First-principles data

At the r2SCAN meta-GGA level, IrSi<sub>8</sub>Ti<sub>7</sub> (#6) shows a theoretical band gap E<sub>g</sub> of 0.00 eV. According to rev-vdW-DF2, ordered Mo<sub>0.75</sub>W<sub>0.25</sub>S<sub>2</sub> (#187) has a theoretical band gap E<sub>g</sub> of 0.83 eV. According to GW (G0W0@PBE), zincblende boron phosphide (#216) has a theoretical band gap E<sub>g</sub> of 1.92 eV. As measured, it has a band gap of 2.0 eV (adamantine, 300 K). According to r²SCAN+D3(BJ), gallium antimonide (#63) has a theoretical band gap E<sub>g</sub> of 0.00 eV. Experiment gives GaSb (phase not stated) a band gap of 0.7 eV (300 K, bulk). At the mBJ level, VSeO4 (P21/c) (spins ferromagnetic) shows a theoretical band gap E<sub>g</sub> of 2.73 eV. According to GW (G0W0@PBE), ordered Sn<sub>0.5</sub>Si<sub>0.5</sub>O<sub>2</sub> (#65) has a theoretical band gap E<sub>g</sub> of 4.14 eV. At the PBE0@PBE level, NaLiTaNbSe6 (R3) shows a theoretical band gap E<sub>g</sub> of 1.93 eV. According to PBEsol+U, BaPbTi2O6 (Amm2) (remark: doubtful) has a theoretical band gap E<sub>g</sub> of 2.13 eV. At the DFT (PBEsol) level, a sheet of ZnGeSe3 shows a theoretical band gap E<sub>g</sub> of 0.00 eV. At the DFT (PBE) level, FeCoPdNi (Pmmm) (+1.5% biaxial strain in the (100) plane) shows a theoretical band gap E<sub>g</sub> of 0.00 eV. At the DFT (PBE) level, Mo<sub>3</sub>S<sub>6</sub>Se<sub>2</sub>W (#8) (+4.5% biaxial (100) strain at constant perpendicular cell length) shows a theoretical band gap E<sub>g</sub> of 0.23 eV. According to r2SCAN meta-GGA, Co<sub>5</sub>Ge<sub>3</sub>Ni<sub>2</sub>Si (#187) (under 3 GPa) has a theoretical band gap E<sub>g</sub> of 0.00 eV.